Simulation summary

| formula | system | theory | remark | k_B T² d ln k/dT for the reaction from the adsorbed state at 250 °C [eV] | log10 of the first-order rate constant for reaction of the adsorbed species, in s⁻¹, at 250 °C | log k_b (base 10, backward reaction, s⁻¹) at 250 °C | log10 of the reactive sticking coefficient at 250 °C |
|---|---|---|---|---|---|---|---|
| Cu(100), with half a layer of Cl in fourfold hollows (c(2×2)) | reaction Cl* + H2 → H* + HCl, 1.01 nm² slab cell, gas phase at 10 Pa | transition-state theory on rev-vdW-DF2//r2SCAN+rVV10 | r2SCAN+rVV10 missed its lab check on barriers | 1.27 | -3.2 | 4.9 | -15.2 |